First-principles data

formula & space group & case & functional & result \\
\hline
alpha-dimagnesium tricarbide & - & ε_biax = -3.6% in the (001) plane & HSE06 & theoretical smallest valence-to-conduction band gap at the same k-point 3.797 eV; elastic strain energy 20.70 meV per atom; average in-plane stress (σ_xx + σ_yy)/2 (tensile > 0) -7.132 GPa \\
Y2Sc3AgSe8 & #160 & - & DD-RSH-CAM+SOC & theoretical smallest valence-to-conduction band gap at the same k-point 2.566 eV \\